Computed values

- zinc-blende CdTe (F-43m), interstitial H next to interstitial H, charge 0, D2d symmetry, local vibrational mode: the 2nd highest of 5, mainly a rattling of the whole H2 molecule, 2-fold degenerate: HSE06 at r2SCAN's lattice harmonic frequency calculated in the 64-atom host supercell with one k-point 499 cm-1
- V_O + S near the interface of a-ZrO2 on a-Al2O3, in the amorphous Al2O3, 0.1 Å away from interface 1: TASK (remark: one site in one model; a metastable level in HSE06; the defect moves or rebonds away from this site; includes a wider rearrangement of the stack; an unsure charge correction; the same calculation in HSE06 missed its lab check) Fermi level above the amorphous ZrO2 VBM at which charge states +5 and +4 have equal formation energy 0.58 eV
- Pt_Si–H complex near the SiO2/Si(001) interface (model 3), 3.4 Å from interface 1 on the Si side: hybrid DFT (HSE06) (remark: one site in one model) total spin magnetic moment (q = +1) 0.00 Bohr magnetons
- Ga2O3 in the amorphous phase, O atom (bonded to 3 Ga; 2.77 Å from the defect) at an O vacancy (charge +2; the missing O was bonded to 3 Ga; nearest metals Ga at 1.6 Å, Ga at 2.0 Å, Ga at 2.1 Å, Ga at 3.6 Å and Ga at 3.6 Å): DFT (r2SCAN) (remark: not checked against measurements; a learned potential made the glass; includes a lasting rearrangement of the glass; without the cell's charged background, about 0.2 eV higher per unit of positive charge; with the core hole its sign may differ) O 1s XPS binding energy shift (initial-state approximation) referenced to the mean of all O sites in the defect-free film 0.00 eV, initial-state oxygen 1s core-electron binding energy minus that of the same atom without the defect 0.26 eV
- In(OH)2(H2O)-AsH2 + Br2 reaction in water (In–As bond oxidation, cluster model of InAs), microsolvated by 3 additional H2O, etchant at 1 M, multistep oxidative route, not the lowest identified: ωB97M-V/C-PCM//B3LYP-D4 (remark: this method missed its lab check; rough, as a constrained structure stands in for a saddle; the metal has fewer neighbors than in many solids, so may react far more easily than its film; the metal may hold too few waters; ωB97M-V's barriers on metals are below measured ones) Δ‡G at 25 °C (greatest increase from the reactants or any preceding local minimum) 9.6 kJ/mol
- V2N (P-31m), Fe migration by the vacancy mechanism, on V's site, paired with a vacancy of V, rich limits set by the pure elements or spontaneous vacancies, ignoring other compounds: PBEsol on r2SCAN geometries (remark: the same calculation in r2SCAN missed its lab check; diffusion in real samples may be far faster) activation energy of diffusion with equilibrium vacancies, V-rich 5.12 eV, activation energy of diffusion with equilibrium vacancies, N-rich 3.44 eV
- gas-phase protolysis Ru(Me-amd)2(CO)2 + HN(CH3)2 → Ru(N(CH3)2)(Me-amd)(CO)2 + HMe-amd, HMe-amd: N,N'-dimethylacetamidine, Me-amd: N,N'-dimethylacetamidinate: PW6B95-D3(BJ)//ωB97X-D3(BJ) (remark: the same calculation in ωB97M-V missed its lab check on activation energies; the saddle lies below the separated products) singlet TS enthalpy relative to isolated reactants (T = 298 K) -24.1 kJ/mol
- gas-phase dissociative ionization e⁻ + WO2(OMe)2 → WO(OMe)2⁺ + O + 2 e⁻: CCSD(T)//ωB97X-D3(BJ) (remark: not checked against measurements) thermodynamic threshold (T = 0 K) 14.17 eV
- TiGe2 (Fddd, orthorhombic), (001) cleavage, structure type C54, axis convention c > a > b, cut across a 2.19 Å interlayer gap, each face ending in both Ti and Ge atoms: DFT (r2SCAN) broken-bond density 27.6 per nm²
- Nb_3/W2N(001), tetragonal β-Mo2N prototype, unterminated: DFT (PBEsol) (remark: the surface is metastable, as it has a lower form; the same calculation in r2SCAN+rVV10 missed its lab check; reactions weren't searched for, so a lower one may exist) ΔE (surface-bond-breaking vs lowest-energy intact configuration) -0.81 eV
- amorphous In-Ga-Zn oxide (In:Ga:Zn = 1:1:2), Ga atom (bonded to 4 O; 3.81 Å from the defect) at an O vacancy holding two H (charge +2; as one H on metal and a hydroxyl; the missing O was bonded to 1 Ga and 2 Zn; nearest metals Ga at 1.9 Å, Zn at 2.0 Å, Zn at 2.5 Å, Ga at 3.3 Å and Zn at 3.4 Å): HSE06 on r2SCAN geometries (remark: such values missed their lab check; a learned potential made the glass) ⁷¹Ga NMR quadrupolar coupling parameter C_Q 10.6 MHz
- Σ5 (210)[001] symmetric tilt GB in CsCl-type RuAl with Mn on Al sites, solute concentration per unit boundary area: 0.84 nm⁻²: LDA + Landauer transport (remark: the same calculation in r2SCAN missed its lab check on pure metals' clean boundaries; what a magnetic solute adds depends strongly on the functional; may not be converged) spin-up RA product 3.54 fΩ m², spin-down resistance-area product 3.49 fΩ m²